crystal & symmetry & theory & magnetic moment per atom [μ_B/atom] & experimental value \\
\hline
Zr2Ir & #227 & r²SCAN & 0.0 & - \\
Fe5Si3 & #166 & r²SCAN & 0.0 & Fe5Si3 (D8_8 (Mn5Si3 type), P63/mcm): saturation moment per atom = 0.606 μB (0 K) \\
anhydrous magnesium perchlorate & #148 & r2SCAN+rVV10 & 0.0 & - \\
LuSn2NbO6 & #87 & r²SCAN & 0.0 & - \\
Eu5Au11In4 & I4/m & PBE & 0.0 & - \\
BaReO3Cl3 & #9 & r2SCAN+rVV10 & 0.0 & - \\
La3Sn2Si & C2/m & r²SCAN & 0.0 & - \\
Cr3Th2O13 & #155 & r2SCAN+U & 0.0 & - \\
KFeCl4 & Ama2 & PBE & 0.0 & - \\
SrMgAu & #62 & PBE & 0.0 & - \\
Cr3Se4 & #12 & PBE & 0.0 & - \\
Li2WAl & #129 & r²SCAN & 0.0 & - \\
LaWN3 & R3c & PBE & 0.0 & - \\
TlCl & Fm-3m & HSE06+D3 & 0.0 & - \\
TlFeF6 & #148 & HSE06 & 0.0 & - \\
Pb2FeO3Br & #129 & r2SCAN+U+rVV10 & 0.0 & - \\
NiAs-type scandium monotelluride & - & PBE & 0.0 & - \\
NaTl2VSe4 & #121 & r2SCAN+rVV10 & 0.0 & - \\
Sc2ZrO4S & #194 & PBE & 0.0 & - \\
Bi2Hg3S2Cl8 & #12 & PBE & 0.0 & - \\
FeCoAs & #62 & r²SCAN & 0.8 & - \\
Sr2LuSbO6 & #225 & r2SCANh & 0.0 & - \\
Li2AgO2 & #115 & r²SCAN & 0.0 & - \\
ZrGeSb & #129 & PBE & 0.0 & - \\
Mg2Cr3O8 & P63mc & r2SCAN+U & 0.5 & - \\
CsScP2O7 & #149 & r²SCAN & 0.0 & - \\
Mo3Ru4Pd & #187 & r²SCAN & 0.0 & - \\
Ba2SrIrO6 & R-3 & r²SCAN & 0.0 & - \\
CeTi2O6 & C2/m & r2SCAN+U & 0.0 & - \\
GeSb4Se4 & #164 & r2SCAN+D4 & 0.0 & - \\
copper magnesium tin sulfide & #111 & HSE06 & 0.0 & - \\
SnVF5 & #46 & r2SCAN+U & 0.0 & - \\